Calculations on InGaSSe (R3m) (-3% uniaxial strain along [11-20]) with r2SCAN+D3(BJ) yield a mean lateral strain ε_lat of 0.745 %.
With GGA-PBEsol, we obtain for CoCu (P6_3/mmc, no. 194) (under uniaxial strain of +1.6% in the [1-100] direction) a mean lateral strain ε_lat of -0.495 %.
With GGA-PBEsol, we obtain for HfZr2TiO8 (I-4) (+1% uniaxial strain along [001]) a mean lateral strain ε_lat of -0.162 %.
Calculations on Bi2TeSe (P3m1) (-3% uniaxial strain along [1-100]) with PBE+D3(BJ) yield a mean lateral strain ε_lat of 1.093 %.
With GGA-PBE, we obtain for δ-molybdenum mononitride (P6_3mc, no. 186) (under uniaxial strain of +1% in the [0001] direction) a mean lateral strain ε_lat of -0.299 %.
Calculations on SrHfNi2Sb2 (R3m, no. 160) (under uniaxial strain of -2% in the [1-100] direction) with GGA-PBEsol yield a mean lateral strain ε_lat of 0.774 %.
Calculations on NbW2Mo3S6Se6 (P-62m) (-3% uniaxial strain along [0001]) with rev-vdW-DF2 yield a mean lateral strain ε_lat of 0.195 %.
Calculations on Mo2S3Se (P3m1, no. 156) (under uniaxial strain of +1% in the [11-20] direction) with PBE+D3(BJ) yield a mean lateral strain ε_lat of -0.185 %.
Calculations on SrCoNO2 (P4/mmm) (+0.8% uniaxial strain along [110]) with GGA-PBEsol yield a mean lateral strain ε_lat of -0.150 %.
Calculations on Co2Ag3Cu11 (P3m1, no. 156) (under uniaxial strain of -2.4% in the [0001] direction) with DFT-LDA yield a mean lateral strain ε_lat of 0.702 %.
With GGA-PBEsol, we obtain for GeSiO4 (P-42_1m, no. 113) (under uniaxial strain of +1% in the [001] direction) a mean lateral strain ε_lat of -0.327 %.
With r²SCAN, we obtain for NbSiC2 (P3m1, no. 156) (under uniaxial strain of +1.2% in the [0001] direction) a mean lateral strain ε_lat of -0.265 %.
With GGA-PBEsol, we obtain for Cd3Zn3S5Se (P3m1, no. 156) (under uniaxial strain of +3% in the [11-20] direction) a mean lateral strain ε_lat of -1.007 %.
Calculations on Sn3S2Se4 (P3m1, no. 156) (under uniaxial strain of +1.5% in the [1-100] direction) with r2SCAN+D3(BJ) yield a mean lateral strain ε_lat of -0.412 %.
With GGA-PBEsol, we obtain for GaAl3O6 (R3, no. 146) (under uniaxial strain of +3% in the [0001] direction) a mean lateral strain ε_lat of -0.560 %.
With GGA-PBEsol, we obtain for ThFe4Al8 (I4/mmm, no. 139) (under uniaxial strain of +0.75% in the [110] direction) a mean lateral strain ε_lat of -0.168 %.
With GGA-PBEsol, we obtain for zirconium(III) nitride (ZrN) (P6_3/mmc, no. 194) (under uniaxial strain of +0.5% in the [0001] direction) a mean lateral strain ε_lat of -0.106 %.
With GGA-PBEsol, we obtain for SnSi5C6 (P3m1, no. 156) (under uniaxial strain of +1.5% in the [0001] direction) a mean lateral strain ε_lat of -0.159 %.
Calculations on NaLiNb2O6 (R3, no. 146) (under uniaxial strain of -1.5% in the [0001] direction) with GGA-PBE yield a mean lateral strain ε_lat of 0.349 %.
With DFT-LDA, we obtain for Li2NbBiO6 (R3, no. 146) (under uniaxial strain of +1% in the [0001] direction) a mean lateral strain ε_lat of -0.096 %.
With r²SCAN, we obtain for Ta3AlC2 (P6_3/mmc, no. 194) (under uniaxial strain of -0.75% in the [0001] direction) a mean lateral strain ε_lat of 0.173 %.
Calculations on CuRh2O4 (Fd-3m, no. 227) (under uniaxial strain of -0.75% in the [110] direction) with GGA-PBEsol (remark: doubtful) yield a mean lateral strain ε_lat of 0.296 %.
Calculations on Sr2NbTiO6 (P4/mmm, no. 123) (under uniaxial strain of +1.6% in the [001] direction) with GGA-PBE yield a mean lateral strain ε_lat of -0.325 %.
Calculations on Zn2SSe (P3m1, no. 156) (under uniaxial strain of -1.5% in the [0001] direction) with GGA-PBEsol yield a mean lateral strain ε_lat of 0.393 %.